We ran r2SCAN+rVV10 on BiScO3 in its perovskite form (unstressed R3c structure, pseudo-cubic axes ordered a ≤ b ≤ c) (remark: not checked against measurements) and found that its site-averaged Sc polar displacement δa is 0.165 angstrom, its average b-axis polar displacement of scandium atoms is 0.165 angstrom and its site-averaged Sc polar displacement δc is 0.165 angstrom.